Calculated properties

| crystal | system | method | remark | result |
|---|---|---|---|---|
| α-cristobalite SiO2(101) at a single-silanol coverage of 4.9 groups/nm² | etch step (*O)3SiF + H2O(g) → (*O)2SiF(OH) + *OH (H2O breaking the Si-O back bond; biaxially strained by +4%), simulation cell of 1.76 nm² | transition-state theory on HSE06-D3(BJ)//r2SCAN+rVV10 with a CCSD(T) cluster correction | r2SCAN+rVV10 missed its lab check on barriers; a higher saddle may lie on the way; the reference surface relaxed to a lower form | log10(r/s⁻¹) for barrier crossing per vacant site from the gas at 1 Torr and 25 °C -16.7; log10(r/s⁻¹) for barrier crossing per vacant site from the gas at 1 Torr and 250 °C -8.7; log10(r/s⁻¹) for barrier crossing per vacant site from the gas at 1 Torr and 600 °C -4.3; log10 of the rate constant in s⁻¹ for reaction from the adsorbed state at 25 °C -16.3; log10 of the rate constant in s⁻¹ for reaction from the adsorbed state at 250 °C -4.0; log10 of the rate constant in s⁻¹ for reaction from the adsorbed state at 600 °C 2.5 |
| amorphous In-Ga-Zn oxide (In:Ga:Zn = 1:3:2) | O atom (bonded to 1 In, 2 Ga and 1 Zn; 2.70 Å from the defect) at an O vacancy holding two H (charge 0; as two H on metals; the missing O was bonded to 1 Ga and 3 Zn; nearest metals Zn at 1.7 Å, Zn at 2.0 Å, Ga at 2.3 Å, Zn at 2.9 Å and Ga at 3.2 Å) | LAK on r2SCAN geometries | such values missed their lab check; a learned potential made the glass | C_Q (e²qQ/h) of ¹⁷O 2.61 MHz |
| polar orthorhombic (Pca21) ZrO2 with La on 6.25% of the cation sites and Ta on 6.25% of the cation sites | polar-phase (001) in-plane lattice, ε∥ = -2%, this phase in its lowest-energy epitaxial orientation, single quasirandom Zr28La2Ta2O64 supercell | DFT (PBEsol) | not checked against measurements | short lattice constant of the pseudocubic cell 4.984 Å; bpc (apc ≤ bpc ≤ cpc) 5.171 Å; max(apc, bpc, cpc) 5.298 Å |
| In2O3 (amorphous) | O atom (bonded to 4 In at 2.15 to 2.28 Å), defect-free, melt-quenched sample 6 | r2SCAN meta-GGA | such values missed their lab check; a learned potential made the glass | C_Q (e²qQ/h) of ¹⁷O 2.25 MHz; electric-field-gradient (EFG) asymmetry η 0.85 |